Computed values

Sr2TaO4 [I4/mmm], -1.5% uniaxial strain along [100] | WC | electronic DOS in a window of about ±0.2 eV centered on the Fermi energy: 0.374 states/eV per atom
CuLa$_2$O$_6$Pd [R-3, No. 148], under biaxial strain of +2% in the (0001) plane | WC | electronic DOS in a window of about ±0.2 eV centered on the Fermi energy: 0.520 states/eV per atom
Au$_3$CoZr$_2$ [P4mm, No. 99], constrained to the Zr$_2$PdAu$_3$ lattice | DFT (PBEsol) | electronic DOS in a window of about ±0.2 eV centered on the Fermi energy: 0.529 states/eV per atom | near-E$_F$ spin polarization: -9.08 % | max. atomic spin moment m$_s$: 0.927 Bohr magnetons
PSbTi$_2$ [P6$_3$/mmc, No. 194], [11-20] axis strained by +2%, remaining dimensions unchanged | LDA+SOC | electronic DOS in a window of about ±0.2 eV centered on the Fermi energy: 0.354 states/eV per atom | energy relative to the unstrained structure: 4.421 meV/atom | uniaxial tensile stress (negative in compression): 3.984 GPa
CaMnAu2 [Fm-3m] | WC | electronic DOS in a window of about ±0.2 eV centered on the Fermi energy: 0.571 states/eV per atom | mean Fermi speed: 6.563 10⁵ m/s | near-E$_F$ spin polarization: -36.77 % | max. atomic spin moment m$_s$: 3.939 Bohr magnetons
Al$_2$NiPt$_4$Si$_3$ [Amm2, No. 38] | HSE06 hybrid DFT (remark: doubtful) | electronic DOS in a window of about ±0.2 eV centered on the Fermi energy: 0.232 states/eV per atom
Cu$_7$Pd$_3$ [C2/m, No. 12] | HISS | electronic DOS in a window of about ±0.2 eV centered on the Fermi energy: 0.184 states/eV per atom
GeHfNiSi [P4/nmm, No. 129] | DFT (PBEsol) | electronic DOS in a window of about ±0.2 eV centered on the Fermi energy: 0.541 states/eV per atom
FeGe$_3$La [I4mm, No. 107] | optB88-vdW | electronic DOS in a window of about ±0.2 eV centered on the Fermi energy: 0.542 states/eV per atom
Au2ClF3 [C2] | rVV10 | electronic DOS in a window of about ±0.2 eV centered on the Fermi energy: 0.408 states/eV per atom | arithmetic mean of the Voigt and Reuss shear moduli: 6.65 GPa | polycrystalline Young's modulus (Hill): 18.81 GPa | Poisson's ratio (Hill): 0.415
Ni$_3$O$_4$ [Cmmm, No. 65], under biaxial strain of -1.5% in the (001) plane | r2SCAN meta-GGA | electronic DOS in a window of about ±0.2 eV centered on the Fermi energy: 0.813 states/eV per atom | energy relative to the unstrained structure: 3.718 meV/atom | average in-plane normal stress (+ tensile, − compressive): -3.872 GPa
Cu$_3$Ti$_2$W$_2$ [P3m1, No. 156] | r2SCAN meta-GGA | electronic DOS in a window of about ±0.2 eV centered on the Fermi energy: 0.770 states/eV per atom